DFT results

DFT (r2SCAN) predicts that Mg2CdP2 [P3m1] has a heat of formation of -0.55 eV atom⁻¹.

Measurements on unstrained Ca (fc cubic, Fm-3m) find a density of 1.55 g/cm³ (293 K). Measurements on unstrained Ca (fcc, Fm-3m) find a = 5.56 Å (X-ray diffraction). DFT (r2SCAN) predicts that fcc calcium metal (+3% [111] uniaxial strain) has a unit-cell parameter a of 5.610 Å, a density of 1.509 g/cm³, an average nearest-neighbor distance of 3.922 Å, a distance from calcium to the closest atom in its first coordination shell of 3.922 Å, a distance from calcium to the furthest atom in its first coordination sphere of 4.011 Å and a mean transverse strain ε_trans of -0.366 %.

DFT (LDA) predicts that KBSiS4 [I-4] has a volume of 21.2 Å³ per atom.

DFT (r2SCAN) gives CuScCl₄ [I4̄, #82] a static εr of 5.1.